Computed values

According to HSE, K on Zn's site in wurtzite ZnO (P63mc) has a K–O nearest-neighbour bond length for charge 0 of 2.38 Å, a magnitude of the K displacement from its lattice site for defect charge 0 of 0.14 Å, a K–O nearest-neighbour bond length for charge -1 of 2.37 Å and a magnitude of the K displacement from its lattice site for defect charge -1 of 0.17 Å.

At the r²SCAN level, the point defect Kᵢ in Cu₂O (Pn3̄m, No. 224) (remark: the guest may have taken a host atom's site; this charge state isn't settled) shows a K–O nearest-neighbour bond length for charge +1 of 2.43 Å.

According to HSE, the point defect K_Bi in Aurivillius-phase Ta₂Bi₂SrO₉ (Cmc2₁, No. 36) (remark: this charge state isn't settled) has a K–O nearest-neighbour bond length for charge +4 of 2.63 Å, a magnitude of the K displacement from its lattice site for defect charge +4 of 0.72 Å, a K–O nearest-neighbour bond length for charge +3 of 2.61 Å, a magnitude of the K displacement from its lattice site for defect charge +3 of 1.00 Å, a K–O nearest-neighbour bond length for charge +2 of 2.63 Å and a magnitude of the K displacement from its lattice site for defect charge +2 of 1.14 Å.

At the DD-RSH-CAM level, the point defect K_In in bixbyite In₂O₃ (Ia3̄, No. 206) (Wyckoff 8a site, 6-fold coordinated by O, mean neighbour distance 2.18 Å) (remark: this charge state isn't settled) shows a K–O nearest-neighbour bond length for charge +4 of 2.41 Å, a magnitude of the K displacement from its lattice site for defect charge +4 of 0.92 Å, a K–O nearest-neighbour bond length for charge +1 of 2.38 Å, a magnitude of the K displacement from its lattice site for defect charge +1 of 0.85 Å, a K–O nearest-neighbour bond length for charge -1 of 2.50 Å and a magnitude of the K displacement from its lattice site for defect charge -1 of 0.02 Å.